With rSCAN, we obtain for Al1 Cu6 Ir1 (R-3m) an average DOS within approximately ±0.2 eV of the Fermi level of 0.470 states/eV per atom. With DFT (PBEsol), we obtain for Al5 Cu1 (P4/mmm) an average DOS within approximately ±0.2 eV of the Fermi level of 0.368 states/eV per atom. Calculations on Ba1 C1 Co2 N1 (Fmmm) (-1.5% (001) biaxial strain) with DFT-LDA yield an average DOS within approximately ±0.2 eV of the Fermi level of 0.542 states/eV per atom. With DFT (PBEsol), we obtain for As1 Au1 Si1 Zr1 (P4/nmm) an average DOS within approximately ±0.2 eV of the Fermi level of 0.219 states/eV per atom. With LDA (VWN), we obtain for Co1 Cu3 (P4/mmm) an average DOS within approximately ±0.2 eV of the Fermi level of 0.893 states/eV per atom, a mean Fermi speed of 2.988 10⁵ m/s, a spin polarization near the Fermi level of -61.99 % and a maximum spin magnetic moment on a single atom of 1.406 Bohr magnetons. With DFT (PBEsol), we obtain for Ir1 Pt1 W2 (Pmm2) (under uniaxial strain of +2% in the [010] direction) an average DOS within approximately ±0.2 eV of the Fermi level of 0.490 states/eV per atom, a mean Fermi speed of 5.416 10⁵ m/s, a strain-induced change in total energy of 10.32 meV/atom and a uniaxial stress (tension positive) of 11.11 GPa. Calculations on Pd1 Si2 Ti1 (Pmn21) with DFT (PBE) yield an average DOS within approximately ±0.2 eV of the Fermi level of 0.431 states/eV per atom. Calculations on In1 P3 Sc2 (P-6m2) (external pressure of 5 GPa) with DFT (r2SCAN) yield an average DOS within approximately ±0.2 eV of the Fermi level of 0.170 states/eV per atom. Calculations on SrSi2 (P-3m1) with revPBE yield an average DOS within approximately ±0.2 eV of the Fermi level of 0.202 states/eV per atom and a mean Fermi speed of 6.119 10⁵ m/s. With PBE+rVV10L, we obtain for rutile niobium(IV) oxide (P42/mnm) an average DOS within approximately ±0.2 eV of the Fermi level of 0.522 states/eV per atom. With PBE+D3(BJ), we obtain for arsenolamprite (arsenic) (under uniaxial strain of +3% in the [001] direction) an average DOS within approximately ±0.2 eV of the Fermi level of 0.063 states/eV per atom, a strain-induced change in total energy of 1.380 meV/atom and a uniaxial stress (tension positive) of 0.685 GPa. With DFT (PBEsol), we obtain for Ba2TiNbO6 (P4/mmm) (on the lattice of Sr2TiNbO6) (remark: doubtful: the k-mesh, or the interpolation on it, may be too coarse) an average DOS within approximately ±0.2 eV of the Fermi level of 0.183 states/eV per atom. Calculations on Cr1 Mo3 N4 (P-3m1) (under uniaxial strain of -0.8% in the [1-100] direction) with DFT (r2SCAN) yield an average DOS within approximately ±0.2 eV of the Fermi level of 0.564 states/eV per atom, a strain-induced change in total energy of 0.952 meV/atom and a uniaxial stress (tension positive) of -4.099 GPa. With SCAN, we obtain for NiPdSi2 (P21/m) an average DOS within approximately ±0.2 eV of the Fermi level of 0.305 states/eV per atom. Calculations on O6 Pb1 Sn1 Sr2 (P4/mmm) with DFT (PBE) (remark: doubtful) yield an average DOS within approximately ±0.2 eV of the Fermi level of 0.017 states/eV per atom. With DFT (PBEsol), we obtain for hcp elemental lead (P63/mmc) an average DOS within approximately ±0.2 eV of the Fermi level of 0.546 states/eV per atom, a G_VRH of 11.16 GPa, a Young's modulus (Voigt–Reuss–Hill average) of 31.02 GPa, a c11 of 70.87 GPa, a c12 of 43.36 GPa and a c13 of 33.81 GPa. Experimentally, Pb (Fm-3m) has a shear modulus of 5.4 GPa. Experimentally, Pb (fcc, Fm-3m) has a Young's modulus of 16 GPa (298 K). Calculations on a sheet of WVS4 with DFT (PBE) yield an average DOS within approximately ±0.2 eV of the Fermi level of 0.500 states/eV per atom. With DFT (PBEsol), we obtain for cobalt disilicide (P-3m1) (external pressure of 4 GPa) an average DOS within approximately ±0.2 eV of the Fermi level of 0.529 states/eV per atom and a mean Fermi speed of 4.502 10⁵ m/s. With DFT (r2SCAN), we obtain for As1 C1 Hf1 Mo1 (P3m1) an average DOS within approximately ±0.2 eV of the Fermi level of 0.443 states/eV per atom and a mean Fermi speed of 3.434 10⁵ m/s. Calculations on Ga2 Ge1 Se2 Te2 (I-4m2) with DFT (r2SCAN) yield an average DOS within approximately ±0.2 eV of the Fermi level of 0.356 states/eV per atom. With AM05, we obtain for CsCl-type MgPd (under uniaxial strain of +3% in the [001] direction, other dimensions fixed) an average DOS within approximately ±0.2 eV of the Fermi level of 0.406 states/eV per atom and a uniaxial stress (tension positive) of 2.642 GPa. Calculations on Pt3 Ru7 (Amm2) (under uniaxial strain of +2.4% in the [001] direction) with DFT (PBEsol) yield an average DOS within approximately ±0.2 eV of the Fermi level of 1.037 states/eV per atom, a strain-induced change in total energy of 9.975 meV/atom and a uniaxial stress (tension positive) of 9.450 GPa. Calculations on ordered PtS0.5Se1.5 (P3m1) with PBE+D3(BJ) yield an average DOS within approximately ±0.2 eV of the Fermi level of 0.215 states/eV per atom. Calculations on Al3 Co1 Ta1 Ti1 (Amm2) ((010)-plane biaxial strain: +2.25%, cell clamped out of plane) with WC yield an average DOS within approximately ±0.2 eV of the Fermi level of 0.484 states/eV per atom. With PW91, we obtain for A15 trivanadium silicide (Pm-3n) an average DOS within approximately ±0.2 eV of the Fermi level of 1.525 states/eV per atom. Calculations on rock-salt LaS (Fm-3m) (at 0.5 GPa) with rSCAN yield an average DOS within approximately ±0.2 eV of the Fermi level of 0.543 states/eV per atom and a mean Fermi speed of 7.377 10⁵ m/s. With DFT (PBEsol), we obtain for Al4 C2 Ge1 (R3m) an average DOS within approximately ±0.2 eV of the Fermi level of 0.263 states/eV per atom. Calculations on MoAs (P63/mmc) with rev-vdW-DF2 yield an average DOS within approximately ±0.2 eV of the Fermi level of 0.508 states/eV per atom and a mean Fermi speed of 5.229 10⁵ m/s. Calculations on K1 Nb1 O6 W1 Zn1 (F-43m) with DFT (PBE) yield an average DOS within approximately ±0.2 eV of the Fermi level of 0.305 states/eV per atom. Calculations on IrCu (R-3m) with PW91 yield an average DOS within approximately ±0.2 eV of the Fermi level of 1.103 states/eV per atom and a mean Fermi speed of 3.871 10⁵ m/s. Calculations on AgCu2Sn (Amm2) (+0.75% biaxial strain in the (100) plane) with PW91 yield an average DOS within approximately ±0.2 eV of the Fermi level of 0.257 states/eV per atom. Calculations on C2 Ti1 V1 W1 (R3m) ((0001)-plane biaxial strain: +3.6%, cell clamped out of plane) with LAK yield an average DOS within approximately ±0.2 eV of the Fermi level of 0.385 states/eV per atom.